Within r²SCAN+U, 2H delafossite CuCoO2 (temperature: 300) is found to have a Γ_4ph/Γ_total of heat-carrying phonons at 300 K (r2SCAN+U, BTE) of 10 %, a phonon mean free path at 50% cumulative lattice thermal conductivity at 300 K (BTE, r2SCAN+U) of 163.1 nm and an enhancement of lattice thermal conductivity by isotopic purification at 300 K (r2SCAN+U) of 2.4 %.